Simulation summary

| Crystal | Space group | Case | Functional | Remark | Result |
|---|---|---|---|---|---|
| beryllium cadmium selenide (Be₂CdSe₃) | Cc | - | PET-OMAD-S+D3(BJ) (machine-learned potential) | - | bulk modulus 70 GPa |
| Pd₂In₃ intermetallic | P3̄m1 | +2.4% biaxial strain in the (0001) plane, other dimensions held | r²SCAN | - | computed VBM–CBM gap 0.00 eV |
| CsHgNO3Cl2 | P63/mmc | +1% biaxial strain in the (10-10) plane | GGA-PBEsol | - | strain energy per atom 0.035 meV atom⁻¹; average in-plane stress (tensile positive) 0.186 GPa |
| C₁₀H₄Cl₂N₂S | P1̄ | at 6 GPa | rVV10 | doubtful | directionally averaged hole effective mass (harmonic mean) 0.910 m_e |